Computed values

At the SevenNet-0 (machine-learned potential) level, a neutral Au vacancy (next to 8 Au and 4 Pd) in tetragonal PdAu6Cu (P4/mmm) (relative to the pure elements, supercell of 32 atoms) shows a formation energy of 0.63 eV.
According to r²SCAN, a neutral Zr vacancy in tetragonal Zr2Ir2CoNiAl2 (P-4m2) (relative to the pure elements, supercell of 32 atoms) (remark: doubtful) has a formation energy of 3.38 eV.
According to PBEsol, a neutral Nb vacancy (next to 8 Nb) in tetragonal TaNb8 (I4/mmm) (supercell of 27 atoms, under tantalum-rich conditions) has a formation energy of 3.00 eV.
At the LDA level, a neutral Sb-on-Ga antisite in trigonal ordered Ga0.25Al0.75Sb (P3m1) (relative to the pure elements, supercell of 32 atoms) (remark: doubtful: it includes the strain energy of another functional's geometry) shows a formation energy of 1.47 eV.
According to r2SCAN+D3(BJ)-ATM, a neutral O vacancy in cubic LaTa4O12 (Im-3m) (relative to the pure elements, supercell of 34 atoms) has a formation energy of 0.35 eV.
According to vdW-DF2, a neutral Pd vacancy (site 1 of 3) in tetragonal Ba2Pd4AuSb3 (P-4m2) (relative to the pure elements, supercell of 30 atoms) (remark: doubtful: it includes the strain energy of another functional's geometry) has a formation energy of 0.32 eV.
At the r2SCAN+D3(BJ)-ATM level, a neutral native I interstitial in monoclinic ordered CsBr0.6I0.4 (C2/m) (relative to the pure elements, supercell of 30 atoms) (remark: doubtful: it includes the strain energy of another functional's geometry) shows a formation energy of 0.28 eV.
According to PET-MAD-S 1.6 (machine-learned potential), a neutral Pt vacancy (4-fold site) in tetragonal Ca2RhPt3Si4 (P-4m2) (relative to the pure elements, supercell of 40 atoms) has a formation energy of 2.83 eV.
At the r2SCAN-L level, a neutral Mg vacancy (site 2 of 5) in tetragonal CaMg14Zr (P4/mmm) (relative to the pure elements, supercell of 32 atoms) (remark: doubtful: it includes the strain energy of another functional's geometry) shows a formation energy of 0.91 eV.
At the PET-OMat-S (machine-learned potential) level, a neutral Si vacancy in triclinic Pd8Si2P (P-1) (relative to the pure elements, supercell of 33 atoms) shows a formation energy of 2.52 eV.
According to PET-OMat-S (machine-learned potential), a neutral Np vacancy in NpCo2 (Fd-3m) (24-atom cell, Np-rich) has a formation energy of 1.45 eV.
At the PET-OMAD-S (machine-learned potential) level, a neutral Y vacancy in tetragonal Y2Pt3ZnGa4 (P-4m2) (relative to the pure elements, supercell of 30 atoms) (remark: doubtful: it relaxed to a cell whose proportions differ from the given one's by over 8%) shows a formation energy of 4.03 eV.
According to TM, a neutral Ba vacancy in rhombohedral Ba2Au3 (R-3m) (supercell of 35 atoms, under gold-rich conditions) (remark: doubtful: it includes the strain energy of another functional's geometry) has a formation energy of 2.09 eV.
At the BEEF-vdW level, a neutral Ni vacancy (8-fold site) in VNi2Te3 (P21/m) (24-atom cell, from the pure elements) (remark: doubtful: it includes the strain energy of another functional's geometry) shows a formation energy of 0.78 eV.
At the r²SCAN level, a neutral In-on-Cr antisite in tetragonal CrPd6In (P4/mmm) (relative to the pure elements, supercell of 32 atoms) shows a formation energy of -1.12 eV.
At the r²SCAN level, a neutral Si-on-Fe antisite (site 1 of 2) in rhombohedral LaFe2Si (R3m) (relative to the pure elements, supercell of 32 atoms) shows a formation energy of -1.14 eV.
According to r2SCAN+SOC, a neutral Ti-on-Al antisite in TiRh2Al (I4/mmm) (32-atom cell, from the pure elements) (remark: doubtful: it includes the strain energy of another functional's geometry) has a formation energy of 1.35 eV.
According to LDA, a neutral P vacancy (3-fold site) in Al3BN2P2 (P3m1) (32-atom cell, from the pure elements) (remark: doubtful: it includes the strain energy of another functional's geometry) has a formation energy of 4.23 eV.
According to HSE06, a neutral Te vacancy (next to 2 Bi, 3 Na and 1 Sb) in monoclinic Na2BiSbTe4 (P2/m) (relative to the pure elements, supercell of 32 atoms) (remark: doubtful: it includes the strain energy of another functional's geometry) has a formation energy of 1.94 eV.
According to BEEF-vdW, a neutral Mg vacancy (next to 1 Ag, 4 Au, 6 Mg and 3 Rh) in rhombohedral Mg4RhAu2Ag (R-3m) (relative to the pure elements, supercell of 32 atoms) (remark: doubtful: it includes the strain energy of another functional's geometry) has a formation energy of 1.25 eV.
According to HSE06, a neutral N vacancy in tetragonal InAl2NP2 (I-4m2) (relative to the pure elements, supercell of 30 atoms) (remark: doubtful: it includes the strain energy of another functional's geometry) has a formation energy of 3.13 eV.
At the r²SCAN level, a neutral Ni vacancy (4-fold site) in tetragonal Sr2PdNi3As4 (P-4m2) (relative to the pure elements, supercell of 30 atoms) shows a formation energy of 0.15 eV.
According to r²SCAN, a neutral interstitial H atom in trigonal SrCuO6I (P312) (relative to the pure elements, supercell of 27 atoms) (remark: doubtful: two programs disagree under PBEsol) has a formation energy of -0.75 eV.
At the rev-vdW-DF2 level, a neutral interstitial Li atom in monoclinic ordered SnSSe0.75Te0.25 (Pm) (relative to the pure elements, supercell of 24 atoms) (remark: doubtful: it includes the strain energy of another functional's geometry) shows a formation energy of -1.95 eV.
According to rSCAN, a neutral O vacancy (next to 3 Sc and 1 Zn) in Sc4CdZnO8 (F-43m) (28-atom cell, from the pure elements) (remark: doubtful: it includes the strain energy of another functional's geometry) has a formation energy of 6.16 eV.
At the r2SCAN+rVV10 level, a neutral Co-on-Al antisite (next to 2 Al, 5 Co and 3 Cu) in monoclinic Co2Cu2Al3 (Cm) (relative to the pure elements, supercell of 35 atoms) (remark: doubtful: it includes the strain energy of another functional's geometry) shows a formation energy of 0.48 eV.
At the HSE06 level, a neutral Si vacancy in trigonal MgLaNi2Si2 (P-3m1) (relative to the pure elements, supercell of 24 atoms) (remark: doubtful: it includes the strain energy of another functional's geometry) shows a formation energy of 1.89 eV.
According to HSE06, a neutral interstitial H atom in tetragonal ordered Sr4As0.5P2.5 (I-4) (relative to the pure elements, supercell of 28 atoms) (remark: doubtful: it includes the strain energy of another functional's geometry) has a formation energy of -0.89 eV.
According to r²SCAN, a neutral Si vacancy in tetragonal ScMnRuSi2 (I-4m2) (relative to the pure elements, supercell of 25 atoms) has a formation energy of 3.29 eV.
According to MACE-MPA-0 (machine-learned potential), a neutral interstitial O atom in hexagonal Sr4Mg3 (P6/mmm) (supercell of 42 atoms, under magnesium-rich conditions) has a formation energy of -5.57 eV.
At the r²SCAN level, a neutral interstitial C atom in triclinic Nb5S2 (P-1) (supercell of 28 atoms, under sulfur-rich conditions) shows a formation energy of -0.66 eV.
According to MACE-MPA-0 (machine-learned potential), a neutral Sc vacancy (site 1 of 2) in Sc6O5 (C2/m) (33-atom cell, O-rich) has a formation energy of -4.35 eV.